Computed values

formula & symmetry & system & theory & result \\
\hline
Pt$_2$RuV & P4/mmm & - & GGA-PBEsol & electronic density of states near the Fermi level (within about 0.4 eV) 0.981 states/eV per atom; spin polarization ratio near the Fermi energy 18.97 %; maximum spin magnetic moment on a single atom 0.395 μ_B \\
YLaS$_2$ & R3m & - & GGA-PBEsol & Debye temperature from elastic constants 358.7 K \\
chalcopyrite InLiTe$_2$ & I$\bar{4}$2d & (110)-plane biaxial strain: +2.4%, cell clamped out of plane & r²SCAN & lowest optical phonon frequency at Γ (imaginary shown as negative) 47.96 cm^-1; relative permittivity ε$_r$ (electronic contribution, averaged over directions) 6.326; n$_∞$ (orientational average) 2.515 \\
SnAuMg$_2$ & P4/mmm & - & HSE06 & bulk modulus B 61 GPa \\